1. Co5Ni in Cmmm, uniaxial strain ε = +1.6% along [100]: SevenNet-0 (machine-learned potential) total energy per atom referenced to zero strain 0.905 meV per atom, longitudinal stress in uniaxial tension (+) or compression (−) 1.655 GPa
2. Ti2CuAl in P21/m, uniaxial strain ε = -2.4% along [100]: r2SCAN meta-GGA calculated electronic band gap 0.00 eV
3. vacancy-ordered double perovskite Cs2TeBr6 in Fm-3m, uniaxial strain ε = +0.75% along [001]: r2SCAN meta-GGA electron effective mass 0.46 mₑ
4. Sc5Co4Pd in P4/mmm: r2SCAN meta-GGA a 3.093 angstrom, unit-cell edge length c 16.24 angstrom, crystal density 6.059 g/cm³, nearest-neighbor distance averaged over all atoms 2.702 angstrom